Simulation summary

crystal  case  functional  remark  vacuum level at the polarization's positive face minus that at its negative face [eV]
unsupported (101) nanosheet comprising 8 cationic layers of orthorhombic Pca21-HfO2  polar axis c, at -1.5% biaxial strain, bare  HSE06 on r2SCAN+rVV10 geometries  not checked against measurements; it may have no barrier to the lower form; only metastable  -3.02